Computed values

rock-salt PbSe in Fm-3m; DFT (r2SCAN); ρ_calc: 8.059 g/cm³; mean nearest-neighbour (NN) spacing: 3.089 Å; lattice parameter a: 6.179 Å; average nearest-neighbor distance at the 6-coordinate Se site: 3.089 Å [expt.: density = 8.15 g/cm³ (cubic), a = 6.15 Å (300 K)]
cubic SrSnO3 in Pm-3m; DFT (PBE); ρ_calc: 6.074 g/cm³; mean nearest-neighbour (NN) spacing: 2.226 Å; lattice parameter a: 4.112 Å; average nearest-neighbor distance at the 5-coordinate Sr site: 2.907 Å [expt.: SrSnO3 (perovskite, Pnma): density = 6.434 g/cm³ (from unit-cell volume)]
ordered SnSe0.8Te0.2 in C2/m; DFT (PBEsol); ρ_calc: 6.355 g/cm³; mean nearest-neighbour (NN) spacing: 2.962 Å; lattice parameter a: 14.08 Å; b lattice parameter: 4.250 Å; c: 10.40 Å; angle β between the conventional lattice vectors a and c: 119.5 deg
WO2Br in P4/mmm; DFT-LDA; ρ_calc: 6.759 g/cm³; mean nearest-neighbour (NN) spacing: 2.053 Å; lattice parameter a: 3.770 Å; c: 5.113 Å; average nearest-neighbor distance at the 2-coordinate Br site: 2.557 Å
ordered HgSe0.5Te0.5 in R3m; DFT (PBE); ρ_calc: 7.465 g/cm³; mean nearest-neighbour (NN) spacing: 2.755 Å; lattice parameter a: 4.574 Å; c: 22.39 Å; average nearest-neighbor distance at the 4-coordinate Hg site: 2.801 Å
ZrSiO4 in Pmma; DFT (r2SCAN); ρ_calc: 2.203 g/cm³; mean nearest-neighbour (NN) spacing: 1.723 Å; lattice parameter a: 5.532 Å; b lattice parameter: 5.940 Å; c: 8.409 Å; average nearest-neighbor distance at the 4-coordinate Zr site: 1.945 Å [expt.: ZrSiO4 (zircon, I41/amd): density = 4670 kg/m³]
GeSc2S2Te2 in I-4m2; DFT (PBE); ρ_calc: 4.606 g/cm³; mean nearest-neighbour (NN) spacing: 2.700 Å; lattice parameter a: 5.750 Å; c: 10.51 Å; average nearest-neighbor distance at the 6-coordinate Sc site: 2.820 Å
TeSe in F-43m; DFT (PBEsol); ρ_calc: 4.741 g/cm³; mean nearest-neighbour (NN) spacing: 2.864 Å; lattice parameter a: 6.614 Å; minimum Te–neighbor distance d_min: 2.864 Å